Computed values

W substituted for one Mo atom 0.1 Å beneath the Mo/Si-terminated tetragonal MoSi2(110) surface by rev-vdW-DF2 (remark: this method missed its lab check on pure metals) => substitution energy (W taken from solid W, Mo returned to solid Mo) 0.62 eV, segregation energy (from the like site 4.6 Å deep, negative if this site is favored) 0.19 eV
single indium atom substituted into the rhodium lattice 2.2 Å beneath the (111) face by BEEF-vdW on rescaled rev-vdW-DF2 geometries (remark: the same calculation in rev-vdW-DF2 missed its lab check on pure metals) => substitution energy (In taken from gaseous InH3 minus 3/2 H2, Rh returned to solid Rh) -2.40 eV, segregation energy (from the like site 4.3 Å deep, negative if this site is favored) -0.23 eV
single carbon atom substituted into the ruthenium lattice 2.3 Å beneath the (10-11) face, C relaxes off the site by RPBE on rescaled rev-vdW-DF2 geometries (remark: the same calculation in rev-vdW-DF2 missed its lab check on pure metals; metastable, as a structure with a displaced host atom lies lower) => substitution energy (C taken from gaseous CH4 minus 2 H2, Ru returned to solid Ru) 4.45 eV, segregation energy (from the like site 4.4 Å deep, negative if this site is favored) -0.20 eV
single tungsten atom substituted into the iridium lattice 4.4 Å beneath the (111) face by r2SCAN+rVV10 on rescaled rev-vdW-DF2 geometries (remark: the same calculation in rev-vdW-DF2 missed its lab check on pure metals) => substitution energy (W taken from solid W, Ir returned to solid Ir) -1.30 eV
substitutional Sn at a top-layer Si site of the Si-terminated C54-TiSi2(111) surface, axes a < b < c by BEEF-vdW on rescaled rev-vdW-DF2 geometries (remark: the same calculation in rev-vdW-DF2 missed its lab check on pure metals; the clean surface is partly reconstructed) => substitution energy (Sn taken from solid α-Sn, Si returned to solid Si) -0.25 eV, segregation energy (from the like site 4.4 Å deep, negative if this site is favored) -1.77 eV
single scandium atom substituted into the molybdenum lattice 4.4 Å beneath the (110) face by RPBE on rescaled rev-vdW-DF2 geometries (remark: the same calculation in rev-vdW-DF2 missed its lab check on pure metals) => substitution energy (Sc taken from solid Sc, Mo returned to solid Mo) -0.08 eV
one molybdenum atom incorporated on the nickel sublattice of NiSi at 1.6 Å below the Ni/Si-terminated (010) face, axes b < a < c by rev-vdW-DF2 (remark: this method missed its lab check on pure metals) => substitution energy (Mo taken from solid Mo, Ni returned to ferromagnetic solid Ni) 1.17 eV, segregation energy (from the like site 5.0 Å deep, negative if this site is favored) -0.53 eV